Task: estimate the a photodiode's simulation (drift-diffusion, with HSE06's gap and carriers and r2SCAN+rVV10's spectrum) result for cristobalite-like GeSe2 (I-42d) (wavelength: 980, thickness: 1500, diameter: 30, bias: 3, gap: HSE06, bands: hse06).
Answer: quantum efficiency η at λ = 980 nm 0.00 % and product of 3 dB bandwidth and QE 0.00 GHz